Simulation summary

crystal; symmetry; experiment; theory; remark; E_f [eV atom⁻¹]
rhombohedral La2Te3; R-3c; La2Te3 (I-43d): formation enthalpy -784.9 kJ/mol; PET-MAD-S 1.6 (machine-learned potential); -; -1.84
trigonal HfV2C3; P-3m1; -; PBEsol; -; -0.61
monoclinic CsLiTeBr4Cl2; C2; -; PET-OMAD-S (machine-learned potential); -; -1.15
cubic SrCaAuSb; F-43m; -; PBEsol; -; -0.90
cubic TiW2; Fd-3m; -; HSE06; doubtful: it includes the strain energy of another functional's geometry; 0.05
MgTaPt2; P4/mmm; -; PET-OMat-S (machine-learned potential); -; -0.74
Sc2GeS; R-3m; -; HSE06; -; -1.49
monoclinic V4Ir; C2/m; -; r2SCAN; -; -0.37
tetragonal Cd2SnS4; I-42m; -; PET-OMat-S (machine-learned potential); -; -0.51
MoFe2ScN; P4/mmm; -; PET-OMat-S (machine-learned potential); -; -0.21
LuIr; P63/mmc; LuIr (Pm-3m): formation enthalpy -171 kJ/mol (298 K, high temperature calorimetry); HSE06; -; -0.81
monoclinic As4Se4IBr3; Cm; -; r²SCAN+D3(BJ); -; -0.36